DFT results

gaseous SbO2(OH), name: hydroxodioxoantimony; ωB97X-D3(BJ); shortest centre–ligand Sb–O bond distance 1.784 angstrom; largest Sb–O separation between centre and ligand 1.916 angstrom; smallest O–Sb–O valence angle 109 deg; maximum O-Sb-O angle 141 deg